Computed values

A Cl atom (bonded to Si of the surface) of reacted SiCl4 (split into Cl3Si (on Ni and Si) and Cl (on Si)) on clean NiSi(010) (Pnma setting, b the shortest axis) (coverage 0.89 × 10¹⁴ cm⁻²) was studied in r2SCAN ΔSCF on r2SCAN+rVV10 geometries (remark: its lab check passed, but had no case like this; the thin slab distorts; the surface is metastable, as it has a lower form; other products may be lower), where its Cl 2p3/2 binding energy (referenced to the Fermi level, calibrated to one measured line) equals 198.60 eV. An O atom (neighbours Ga at 1.82 Å (which has 4 O), In at 2.11 Å (6 O), In at 2.14 Å (6 O); 3.88 Å from the defect) at an O vacancy (charge 0; the missing O was bonded to 1 In and 2 Ga; nearest metals Ga at 1.6 Å, Ga at 1.8 Å, In at 2.2 Å, Ga at 3.2 Å and Ga at 3.5 Å) in amorphous In-Ga-O with In:Ga = 1:2 was studied in r2SCAN ΔSCF (remark: not checked against measurements; a learned potential made the glass), where its O 1s core-level shift (CLS) from the mean O binding energy in the pristine film equals -0.22 eV. an adlayer of CN on Si-terminated NiSi2(111) (1.15 nm² cell) was studied in rev-vdW-DF2 (remark: the surface itself rearranges; at best metastable in rev-vdW-DF2; lies above a mixture of thinner and denser layers in rev-vdW-DF2; may be far too high, as forms that rebuild the surface were set aside), where its work function at a coverage of 13.0 per nm² equals 7.97 eV, its average net Bader charge on each adsorbate at 13.0 nm^-2 equals -1.42 e, its work function at a coverage of 13.9 per nm² equals 8.33 eV and its average net Bader charge on each adsorbate at 13.9 nm^-2 equals -1.38 e. Within DFT-r2SCAN, a Ga atom (bonded to 4 O; to 5 O without the defect; 3.67 Å from the defect) at interstitial H (charge -1; as a hydroxyl; nearest metals Ga at 2.4 Å, In at 2.5 Å, Zn at 2.6 Å, In at 2.6 Å and Ga at 3.5 Å) in non-crystalline InGaZnO4 formed by cooling at 3 kelvin per picosecond (remark: not checked against measurements; a learned potential made the glass; metals trap two of the electrons, and in HSE06 such forms are almost never as stable as charge +1; includes a lasting rearrangement of the glass; without the cell's charged background, about 0.2 eV higher per unit of positive charge; with the core hole its sign may differ) is found to have an initial-state ΔBE(Ga 1s) vs. the Ga mean in the defect-free film of 0.14 eV and a ΔEB(Ga 1s, initial state) with respect to the same site in the defect-free cell of 0.39 eV. An O atom (bonded to 3 In; 3.24 Å from the defect) at an O vacancy holding two H (charge 0; as two H on metals; the missing O was bonded to 2 In and 2 Zn; nearest metals Zn at 2.0 Å, In at 2.1 Å, In at 2.2 Å, Zn at 2.5 Å and Zn at 3.4 Å) in non-crystalline In–Ga–Zn oxide with [In]:[Ga]:[Zn] = 2:1:1 was studied in LAK on r2SCAN geometries (remark: such values missed their lab check; a learned potential made the glass), where its ¹⁷O C_Q equals 4.47 MHz. Within PBE0-D3(BJ)//ωB97X-D3(BJ), the gas-phase dissociative ionization e⁻ + GaH2(OtBu) → GaH2⁺ + OtBu + 2 e⁻ (remark: not checked against measurements) is found to have a minimum energy thermochemically required for the reaction at 0 K of 10.92 eV. Within HISS, normal Al-O bond near the interface of a-Al2O3 on a-In3GaZn2O8 (2.8 Å into the amorphous Al2O3 from interface 2, total charge 0, reaction: among the atoms of Al-O + HF, a step that breaks O-Al, Al-O, Al-O and O-H and forms Al-O, Al-O and O-H) (remark: one path at one site in one model; not checked against measurements) is found to have an IS energy referenced to the separated reactants, neutral site and gas-phase HF of 0.07 eV and an energy of the final state with respect to the neutral site plus free HF of -0.54 eV. Within HSE06 ΔSCF on r2SCAN+rVV10 geometries, a C atom (in C5HF6O2, which has no bond to the surface; bonded to 3 F and C; one of 2 alike) of reacted hexafluoroacetylacetone (enol) (split into C5HF6O2 (with no bond to the surface) and H (on N)) on β-Si3N4(0001) (6.0 NH2/nm², 6.0 NH/nm²) (coverage 0.67 × 10¹⁴ cm⁻²) (remark: its lab check passed, but had no case like this; other products may be lower) is found to have a C 1s BE (vs. E_vac of the adsorbate-free surface, one-point calibration to experiment) of 296.24 eV. Within r2SCAN+rVV10, the reaction Si-O + H2 → Si-H + H-O of one molecule with one Si-O bond in non-crystalline SiO2 (transition state of the reaction at one 1.65 Å bond chosen for a low-energy saddle point, where the Si under attack has 4 O neighbours and the leaving O has 2 Si, its other bond lying at 157° to this one) (remark: a learned potential made the glass) is found to have an imag. freq. (rest of host fixed) of 1009 cm-1, a distance of the departing oxygen atom from the attacked silicon atom of 2.00 Å, a d(Si–H) between the attacked atom and the attacking atom from the molecule of 1.68 Å, a distance of the transferred hydrogen from the incoming molecule's attacking hydrogen of 0.97 Å and an internuclear distance r from the migrating H to the leaving-group O of 1.26 Å. CH3 on Rh(211) (A = 1.07 nm²) was studied in rev-vdW-DF2, where its work function at a coverage of 7.5 per nm² equals 4.63 eV, its average net Bader charge on each adsorbate at 7.5 nm^-2 equals -0.16 e, its work function at a coverage of 8.4 per nm² equals 4.65 eV, its average net Bader charge on each adsorbate at 8.4 nm^-2 equals -0.17 e, its work function at a coverage of 9.4 per nm² equals 4.71 eV and its average net Bader charge on each adsorbate at 9.4 nm^-2 equals -0.15 e. A P atom (bonded to 4 Mo of the surface) of reacted PCl3 (split into P (on Mo) and 3 × Cl (on Mo)) on adsorbate-free Mo(110) (coverage 0.89 × 10¹⁴ cm⁻²) was studied in RPBE ΔSCF on r2SCAN+rVV10 geometries (remark: not checked against measurements; other products may be lower), where its P 2p3/2 binding energy shift relative to P bonded to 3 Cl in gas-phase PCl3, with the work function of the adsorbate-free surface added equals -7.11 eV. Within rev-vdW-DF2, the surface reaction Al(N(CH3)2)3(ads) + IrCl(CO)3(ads) → Al(N(CH3)2)3Cl(ads) + Ir(CO)3(ads) on Al/Ir-terminated IrAl(110) (remark: this method missed its lab check; a much lower path may exist) is found to have an activation energy Ea (reference: reactants adsorbed separately) of 1.26 eV. An O atom (bonded to 2 In and 2 Zn; 3.64 Å from the defect) at an O vacancy (charge 0; the missing O was bonded to 1 In and 3 Zn; nearest metals Zn at 1.7 Å, In at 1.9 Å, Zn at 1.9 Å, Zn at 2.2 Å and Zn at 3.0 Å) in amorphous In-Zn oxide (In:Zn = 1:3) was studied in DFT-r2SCAN (remark: not checked against measurements; a learned potential made the glass; it may ionize in a larger cell; with the core hole its sign may differ), where its initial-state ΔBE(O 1s) vs. the O mean in the defect-free film equals -0.01 eV and its ΔEB(O 1s, initial state) with respect to the same site in the defect-free cell equals -0.19 eV. Within DFT-PBEsol, perovskite SrTiO3 with 2 N for O and 1 O vacancy in 4 formula units (lowest arrangement found, stress-free, space group P1, pseudocubic axes a ≤ b ≤ c) (remark: not checked against measurements; omits the quantum motion that keeps real SrTiO3 non-polar; includes local shifts around the defects) is found to have an average polar displacement of Ti along a of 0.003 Å, an average polar shift of Ti in the b direction of 0.087 Å and a mean polar off-centring of titanium along the c axis of 0.024 Å. vacant O site in amorphous In–Ga–Zn oxide (In:Ga:Zn = 1:3:2) (mean across sites) was studied in HISS (remark: a learned potential made the glass; not checked against measurements; in r2SCAN it would probably ionise first at most sites; a larger cell would probably lower r2SCAN's barrier at some sites), where its lowest single-hop migration barrier of the vacancy in charge state 0 equals 1.54 eV. Within ωB97M-V/SMD//B3LYP-D4, the aqueous reaction Si(NHSiH3)2F-NHSiH3 + HF + HCl (Si–N cleavage, silicon nitride cluster model) (3 additional explicit water molecules, 1 M preassociated etchant, associative pathway) (remark: this method missed its lab check) is found to have an electronic energy change from the isolated reactants to the product complex of -162.0 kJ mol⁻¹. Within ωB97M-V//ωB97X-D3(BJ), gaseous Si(vinyl) (name: vinylsilicon) is found to have a Si 3p weight in the hole orbital created by vertical ionization of 74 %, a C 2p weight in the hole orbital created by vertical ionization of 24 % and a root-mean-square (RMS) radius of the orbital from which the electron is removed in vertical ionization of 2.0 Å. Within DFT-HSE06, V_O–Al_Hf in monoclinic HfO2 [P21/c] (charge 0, spin 1/2, on the O site with 3 Hf at a mean 2.08 Å, about C1 symmetry, nucleus: Al with 5 O at 1.84 to 2.05 Å, part of the defect, 4.31 Å from the atom with the most spin) (remark: the isotropic part lacks core polarization) is found to have a smallest-magnitude principal value of the ²⁷Al hyperfine tensor of 33.4 MHz, an intermediate-magnitude principal value of the ²⁷Al hyperfine tensor of 33.5 MHz and a ²⁷Al principal hyperfine constant Aii (largest in magnitude) of 41.2 MHz. Within B3LYP-D4/C-PCM, the second transition state in the aqueous cleavage of the Si-O bond of Si(OH)3-OB(OH)3⁻ (a cluster model of borosilicate glass) by OH⁻ (3 further explicit waters, etchant at 1 mol/L, associative path; at this point: Si-O breaks and H transfer) (remark: continuum solvation is poor at so high a charge) is found to have a Si-O bond distance (bond to the leaving group) of 1.904 Å and a magnitude of the imaginary frequency ν‡ of 651 cm-1. the TS of the oxidative addition IrCl3(g) + SiH4(g) → IrH(SiH3)Cl3(g) (step 2 of the 2-step path with 2S+1 = 1) was studied in ωB97X-D3(BJ) (remark: spin-contaminated), where its magnitude of ν_imag equals 63 cm-1 and its net Hirshfeld charge on the first reactant moiety equals -0.12 e. The reaction HfCl4 → HfCl3* + Cl* at a full inhibitor layer of aniline (bound by aniline → C6H6N* + ½ H2; 2.0 per nm²), less one molecule per cell, on clean cobalt (0001) surface (supercell area of 1.47 nm²) was studied in r2SCAN+rVV10 (remark: an unconfirmed saddle), where its transition-state Hf–Cl distance (reacting atoms) equals 2.95 Å, its transition-state Hf–Co distance (reacting atoms) equals 2.86 Å and its transition-state Cl–Co distance (reacting atoms) equals 2.55 Å. adsorbed cyclo-C(CH2CH3)CH2CH2CH2CH2CH2 on the (10-15) surface of ruthenium was studied in rev-vdW-DF2 (remark: this method missed its lab check), where its formation energy referenced to gas-phase CH4 and H2 equals 4.26 eV. the unimolecular decomposition of RuBr(CO)3(g) to Ru(CO)3(g) and Br(g) was studied in B2GP-PLYP-D3(BJ)//ωB97X-D3(BJ) (remark: not checked against measurements), where its energy required to break the bond at T = 0 K equals 2.80 eV. Within optB88-vdW//rev-vdW-DF2, Ti(cyclo[CCHCHCHCHCH]) adsorbed on Al-terminated Al3Ti(110) (remark: the same calculation in rev-vdW-DF2 missed its lab check) is found to have a formation energy referenced to solid Ti and gas-phase CH4 and H2 of 5.62 eV. a threefold-coordinated C atom (Si_3≡C•) near the interface of SiO2 on polar 4H-SiC faces (0.8 Å into the 4H-SiC from interface 2, the C face, (000-1), of 4H-SiC against SiO2, total charge 0, reaction: C-H + H2O → C-OH + H2) was studied in DFT-r2SCAN (remark: one path at one site in one model; not checked against measurements), where its E_rel of the initial state (ref. charge-neutral passivated site alone and free H2O) equals 0.96 eV, its TS energy vs. isolated neutral passivated site + H2O(g) equals 5.05 eV and its final-state energy relative to the isolated neutral passivated site and gas-phase H2O equals 3.25 eV. Within LDA on r2SCAN+rVV10 geometries, WZ AlN(0001) between (0001)-oriented zirconium plates with no voltage across them (8 cation planes thick, hcp Zr strained to fit the film, single domain) (remark: not checked against measurements; an electrode reconstructed; an interface reacted) is found to have an Ez in the film (+z along the out-of-plane polarization) of 2.5 MV/cm. An In atom (bonded to 6 O; to 5 O without the defect; 2.58 Å from the defect) at interstitial H (charge +1; as a hydroxyl; nearest metals In at 2.5 Å, In at 2.6 Å, In at 2.6 Å, In at 2.9 Å and In at 3.1 Å) in amorphous In-Ga-Zn oxide (In:Ga:Zn = 10:1:1) was studied in LAK on r2SCAN geometries (remark: such values missed their lab check, which had only other elements; a learned potential made the glass), where its ¹¹⁵In NQCC (C_Q) equals 172 MHz. Within B3LYP-D4/C-PCM with no outer waters, aqueous [VO(C2H3O2)(OH)2(H2O)] (distorted octahedral, singlet, ligand bound by 2 carboxyl O; ligand, in any protonation state: acetate) is found to have a highest normal-mode frequency (harmonic) of 3837 cm-1. the gas-phase reaction CH3CH(CH3)CH(CH3)CH3 → CH3C(CH3)C(CH3)CH3 + H2 was studied in ωB97M-V//PBE0-D3(BJ) (remark: not checked against measurements), where its enthalpy of reaction at 298 K equals 117.1 kJ mol⁻¹. Within CCSD(T)//ωB97X-D3(BJ), the gas-phase dissociation LaCl2(NHMe) → LaCl2 + NHMe (remark: not checked against measurements) is found to have an energy required to break the bond at T = 0 K of 3.98 eV. Within rev-vdW-DF2, the reaction Al(CH3CH(CH2)CH3)2(acac)* → Al(CH3CH(CH2)CH3)2* + acac* on Al/Rh-terminated RhAl(110) (acac: acetylacetonate) (remark: this method puts whole depositions too far uphill) is found to have a surface reaction energy ΔE, each adsorbate in its own cell of 0.38 eV. HgTl [Pm-3m] was studied in PBEsol + Boltzmann transport with electron-phonon scattering (remark: the same calculation in r2SCAN missed its lab check; the phonons aren't converged), where its resistivity due to electron-phonon scattering at 295 K equals 33.9 μΩ·cm and its λ_mfp at 295 K, from ρλ/ρe-ph equals 2.48 nm.